{"formula": "ordered Ba0.25Ca0.75ZrO3", "sg": "P-42m", "xc": "DFT-r2SCAN", "remark": "doubtful: the cell and its end members may not have kept one structure", "energy of mixing from BaZrO3 and CaZrO3 in the I4/mcm structure [meV/atom]": 15.75}